Calculated properties

| formula | symmetry | system | theory | result |
|---|---|---|---|---|
| In3 Ni2 | P-3m1 | Sb-on-Ni substitution, 1 in 12 | DFT-LDA | DOS within ~0.4 eV of E_F 0.326 states/eV per atom |
| Al4 Hf1 Ni2 Y1 | Amm2 | neutral Al-on-Hf antisite, 32-atom cell | GAM | DOS within ~0.4 eV of E_F 0.400 states/eV per atom |
| Sr2CuO3 | Immm | Pd substituting for Cu, 1 in 5 | WC | DOS within ~0.4 eV of E_F 0.110 states/eV per atom |
| La4InGa2 | R-3m | Si substituting for In, 1 in 4 | r2SCAN meta-GGA | DOS within ~0.4 eV of E_F 0.876 states/eV per atom |
| S6 Y5 | C2/m | neutral Y-site vacancy (site 3 of 3), 33-atom cell | HSE06 hybrid DFT | DOS within ~0.4 eV of E_F 0.262 states/eV per atom |
| As3 Nb4 P3 Ta2 | Cm | O-on-P substitution (next to 5 Nb and 1 Ta), 1 in 9 | r2SCAN+rVV10+SOC | DOS within ~0.4 eV of E_F 0.255 states/eV per atom |
| Hf1 Si2 | C2/c | Ni-on-Si substitution (next to 6 Hf and 2 Si), 1 in 20 | DFT (PBEsol) | DOS within ~0.4 eV of E_F 0.258 states/eV per atom |
| Fe4 S3 Se3 | R32 | - | r2SCAN meta-GGA | DOS within ~0.4 eV of E_F 0.766 states/eV per atom; spin polarization near E_F -35.75 %; maximum local spin moment 3.146 μ_B |